DFT results

crystal, method, valence band offset E_v(film) − E_v(substrate) [eV], conduction band offset E_c(film) − E_c(substrate) [eV]
LaScO3(100) with a ZnSe(110) overlayer, r2SCAN+rVV10 with HSE06 band edges, 2.14, -1.36
Ca3WO6(001) with a SrSnO3(010) overlayer, r2SCAN+rVV10 with HSE06 band edges, 0.137, -0.909
Fm-3m KCl(100) on P42/mnm SnO2(100), r2SCAN+rVV10 with HSE06 band edges, 0.283, 4.02
P4/nmm BiOCl(001) on P-43m Cu3NbSe4(100), r2SCAN+rVV10 with HSE06 band edges, -2.70, -1.48